DFT results

In substituting for Al in Ga3AlN4 in Fmm2 (1 in 4) was studied in LDA (remark: doubtful: it includes the strain energy of another functional's geometry), where its substitution energy equals 3.33 eV.
Within BEEF-vdW, Ni substituting for Au (7-fold site) in YScAu2Ge2 in P3m1 (1 in 8) (remark: doubtful: it includes the strain energy of another functional's geometry) is found to have a substitution energy of -0.41 eV.
Within AM05, Cd substituting for Na in NaHF2 in Pnnm (1 in 8) (remark: doubtful: it includes the strain energy of another functional's geometry) is found to have a substitution energy of 3.99 eV.
Substitutional Ge on the P site (site 1 of 7) in ordered Ga0.875Al0.125P0.875As0.125 in Cm (1 out of 14) was studied in LDA (remark: doubtful: it includes the strain energy of another functional's geometry), where its substitution energy equals 1.38 eV.